At the at 1550 nm, r2SCAN carried to HSE06's gap by Miller's rule level, ZnTe (P63mc) (wavelength: 1550) shows a maximum phase-matched effective nonlinear coefficient at 1550 nm of 0.00 pm/V, a phase-matched figure of merit d_eff²/n³ at 1550 nm of 0.00 pm²/V², a d_powder(1550 nm) of 28.68 pm/V and a maximum SHG coefficient d for parallel pump and harmonic polarizations at 1550 nm of 57.01 pm/V.